PBEsol on r2SCAN+rVV10 geometries run on Ruddlesden-Popper Sr2TiO4 with Ti-site Zr substitution (x = 2/4 per formula unit), lowest arrangement found, stress-free, space group P21/c, the ideal Ruddlesden-Popper cell's axes a ≤ b (remark: this method missed its lab check) finished: aa component of the electronic dielectric tensor = 4.62, ε∞ along b = 4.62, optical permittivity ε∞ along c = 4.55
rev-vdW-DF2 run on elementary step cyclo[CH(SiI)CHCHCHCH]_ads → Cp_ads + SiI_ads at the cobalt/silicon-terminated CoSi(100) surface (remark: not checked against measurements) finished: reaction energy with each species adsorbed separately = 0.18 eV
LAK on r2SCAN geometries run on amorphous oxide with a metal composition of In:Ga:Zn = 10:1:1, In atom (bonded to 5 O at 2.07 to 2.24 Å), defect-free, melt-quenched sample 2 (remark: such values missed their lab check, which had only other elements; a learned potential made the glass) finished: ¹¹⁵In quadrupolar coupling constant C_Q = -269 MHz
DFT (r2SCAN) run on a-InGaO (In:Ga = 1:2), Ga atom (bonded to 4 O; 3.70 Å from the defect) at an O vacancy holding two H (charge +2; as one H on metal and a hydroxyl; the missing O was bonded to 1 In and 2 Ga; nearest metals Ga at 1.8 Å, In at 2.1 Å, Ga at 2.2 Å, In at 3.3 Å and Ga at 3.6 Å) (remark: such values missed their lab check; a learned potential made the glass; the structure isn't a minimum in HSE06) finished: C_Q (e²qQ/h) of ⁷¹Ga = -12.5 MHz, EFG asymmetry parameter η = 0.70
HSE06-D3(BJ)//r2SCAN+rVV10 with a CCSD(T) cluster correction run on non-crystalline SiO2 carrying 4.1 Si-CH3 moieties per nm², etch step (*O)3Si(CH3) + HF(g) + HF(g) → (*O)2SiF(CH3) + *OH + HF(g) (HF breaking the Si-O back bond, with a second HF as the proton's relay), initial d(Si-O) = 1.62, 1.64, 1.67 Å and d(Si-C) = 1.85 Å at the reacting Si, 1.62 Å bond broken, cell area 1.45 nm² (remark: not checked against measurements; one patch of a glass that a learned potential made; one site of one small amorphous model) finished: ΔE_ads of the co-adsorbed reactant pair (negative if favorable) = -0.76 eV
r2SCAN-D4//ωB97X-D3(BJ) run on gaseous NiBr, name: nickel monobromide (remark: not checked against measurements; an electronic state is unsure) finished: IP_vert = 8.57 eV
r2SCAN+rVV10//rev-vdW-DF2 run on decomposition of surface-bound CH3CH(CH3)CH2CH(CH3)CH3 to surface-bound CH3CH(CH3)CH2C(CH3)CH3 and hydrogen adatom on Ru(0001) (remark: the same calculation in rev-vdW-DF2 missed its lab check) finished: activation energy from the adsorbed reactant = 0.77 eV, ETS − E(gas-phase reactant) = -0.20 eV
r2SCAN+rVV10 run on free-standing Hf0.5Zr0.5O2 slab (parent phase: tetragonal P42/nmc, orientation: (101), cation layers: 5), indices based on a 3.6 × 3.6 × 5.2 Å unit cell, alternating Hf/Zr layers, 1 substitution(s) of 2 F for one O per 45 Å² on each side (remark: not checked against measurements; the k-mesh can miss a band edge) finished: χ (from bulk CBM, face with higher E_vac) = 3.61 eV, Eea relative to the bulk conduction-band edge (face with the lower vacuum energy) = 3.58 eV
transition-state theory on RPBE//r2SCAN+rVV10 run on amorphous HfO2 with 6.7 F per nm², ligand transfer F* + SiCl4 → Cl* + SiFCl3, which hands Cl to a top Hf atom (originally bonded to 5 F and 1 O), 1.19 nm² cell (remark: r2SCAN+rVV10 missed its lab check on barriers; one patch of a glass that a learned potential made; the surface is metastable, as it has a lower form) finished: log10(rate/s⁻¹) per free site, from the gas at 1 Torr and 150 °C = -13.1, log10(rate/s⁻¹) per free site, from the gas at 1 Torr and 250 °C = -10.5, log10(rate/s⁻¹) per free site, from the gas at 1 Torr and 350 °C = -8.7
RPBE ΔSCF on r2SCAN+rVV10 geometries run on bare (110)-oriented molybdenum surface, Al atom (bonded to 3 C, and to 3 Mo of the surface) of intact adsorbed AlMe3, coverage = 0.89/nm2 (remark: not checked against measurements; at best metastable, as a reacted form is lower) finished: core-level Al 2p3/2 binding-energy shift (relative to Al bonded to 3 C in gaseous AlMe3, after adding the adsorbate-free surface's work function) = -2.58 eV
rev-vdW-DF2//r2SCAN+rVV10 run on clean Si(001)-2×1 with +3.0% in-plane biaxial strain, reaction BH3(g) → BH2* + H* (dissociative adsorption) at the two atoms of one dimer (bare Si and bare Si), 2.51 nm² slab cell (remark: r2SCAN+rVV10 missed its lab check on barriers) finished: Ea from the adsorbed state = 0.06 eV, ΔE‡ measured from the infinitely separated reactants = -1.96 eV, reverse barrier height Eb,rev = 0.03 eV
DFT (LDA) run on wurtzite-structure GaN containing 16.7 at.% magnesium and 8.33 at.% tantalum relative to total cations, cell and ions relaxed to zero stress, single Ga36Mg8Ta4N48 SQS cell (remark: not checked against measurements) finished: a lattice parameter = 3.207 Å, lattice constant c = 5.167 Å